Simulation summary

KAlS2 (potassium aluminum sulfide) [C2/c, monoclinic] | HSE06+BSE | power reflection coefficient at 589 nm: 12.12 % | refractive index at 589 nm: 2.068
Ba2Mg6Si3 [P-62m] | SCAN+rVV10 | power reflection coefficient at 589 nm: 50.95 % | refractive index at 589 nm: 4.281 | absorption index k at 589 nm: 2.650 | refractive index at 193 nm: 0.613 | absorption index k at 193 nm: 1.670
Y-Co-Ag compound Y8CoAg2 [C2/m, monoclinic] | PBEsol | power reflection coefficient at 589 nm: 53.80 % | refractive index at 589 nm: 2.764 | absorption index k at 589 nm: 3.125 | refractive index at 193 nm: 1.042 | absorption index k at 193 nm: 1.574
Mn3WO6 [R-3] | r2SCAN (remark: not the ground state; doubtful: two programs disagree under PBEsol) | power reflection coefficient at 589 nm: 23.80 % | absorption index k at 589 nm: 1.089 | absorption index k at 193 nm: 0.917
Gd-Cu-In compound GdCu4In [F-43m, cubic] | PBEsol | power reflection coefficient at 589 nm: 69.61 % | refractive index at 589 nm: 3.536 | absorption index k at 589 nm: 5.095 | refractive index at 193 nm: 0.850 | absorption index k at 193 nm: 2.019
Pd-Pt-Al compound Pd11PtAl4 [Amm2, orthorhombic] | r2SCAN | power reflection coefficient at 589 nm: 61.65 % | refractive index at 589 nm: 3.464 | absorption index k at 589 nm: 4.025 | refractive index at 193 nm: 1.379 | absorption index k at 193 nm: 1.497
VCu5 [P2/m] | PBEsol | power reflection coefficient at 589 nm: 62.33 % | refractive index at 589 nm: 4.189 | absorption index k at 589 nm: 4.189 | refractive index at 193 nm: 1.145 | absorption index k at 193 nm: 2.050
Ti4Mn4VFe3Al4 [P-43m, cubic] | PBEsol (remark: doubtful) | power reflection coefficient at 589 nm: 53.30 % | refractive index at 589 nm: 3.692 | refractive index at 193 nm: 1.309
Y-Ag-Zn compound Y3AgZn2 [P4/mmm, tetragonal] | r2SCAN | power reflection coefficient at 589 nm: 55.15 % | refractive index at 589 nm: 2.550 | absorption index k at 589 nm: 3.185 | refractive index at 193 nm: 1.560 | absorption index k at 193 nm: 1.922
Pt2BiSbAs2 [P21, monoclinic] | PBEsol | power reflection coefficient at 589 nm: 58.56 % | absorption index k at 589 nm: 3.552 | refractive index at 193 nm: 1.351 | absorption index k at 193 nm: 2.329
Se4TeO [C2, monoclinic] | r2SCAN+rVV10 | power reflection coefficient at 589 nm: 37.85 % | absorption index k at 589 nm: 0.845 | refractive index at 193 nm: 1.565 | absorption index k at 193 nm: 1.108
TiCuNiAl [F-43m] | MS-B86bl | power reflection coefficient at 589 nm: 45.12 % | refractive index at 589 nm: 3.365 | absorption index k at 589 nm: 2.339 | refractive index at 193 nm: 1.543 | absorption index k at 193 nm: 2.287
NaHS [Pmc21, orthorhombic] | DD-r2SCANH | power reflection coefficient at 589 nm: 5.038 % | refractive index at 589 nm: 1.579 | absorption index k at 589 nm: 0.000 | refractive index at 193 nm: 1.924 | absorption index k at 193 nm: 0.117
MgV3O4F4 [Pm], neutral V vacancy (next to 6 O), 24-atom cell | PBEsol | power reflection coefficient at 589 nm: 9.200 % | refractive index at 589 nm: 1.693 | absorption index k at 589 nm: 0.454 | refractive index at 193 nm: 1.840 | absorption index k at 193 nm: 0.882
Pb4Sn4Se2TeS5 [Pm, monoclinic] | r2SCAN | power reflection coefficient at 589 nm: 54.31 % | refractive index at 589 nm: 5.189 | absorption index k at 589 nm: 2.669 | refractive index at 193 nm: 0.934 | absorption index k at 193 nm: 1.698
CsRb2Na15As6 (cesium rubidium sodium arsenide) [P31m, trigonal] | PBEsol | power reflection coefficient at 589 nm: 36.90 % | refractive index at 589 nm: 3.112 | absorption index k at 589 nm: 1.679 | refractive index at 193 nm: 0.656 | absorption index k at 193 nm: 1.203